At the MACE-MPA-0 (machine-learned potential) level, CsPbBr3 (R-3c) shows a formation enthalpy of -1.47 eV atom⁻¹.
At the r2SCAN+D3(BJ) level, AgCl4 (C2/m) shows a formation enthalpy of -0.32 eV atom⁻¹.